First-principles data

Calculations on the initial uptake of MoCl5 after the inhibitor trimethoxy(phenyl)silane (100 Pa; a layer with a one-molecule gap in each cell wherever it stays) on bare Mo(110) versus amorphous Si3N4 with 4.3 NH2 and 4.3 NH per nm² (precursor pressure of 10 Pa) with transition-state theory on rev-vdW-DF2//r2SCAN+rVV10 (no better than guessing on published processes) (remark: this method missed its lab check on sticking probabilities; first steps on ideal surfaces, not a film's selectivity; one patch of a glass that a learned potential made; the limits are for a further step that takes 1 s or no time; the slab has a lower form; this approach missed its lab check on selectivity; uptake on Mo(110) may be too high; uptake on Si3N4 may be too high) yield a lower limit of log10 of the uptake rate on Mo(110) over that on Si3N4 (550 °C) of 0.4 and a upper limit of log10 of the uptake rate on Mo(110) over that on Si3N4 (550 °C) of 1.4.